DFT results

W2CrMoO12 (P4) by LDA (remark: doubtful: the cell and its end members may not have kept one structure) -> alloy formation enthalpy from the P4cc parent compounds WMoO6 and WCrO6 15.78 meV atom⁻¹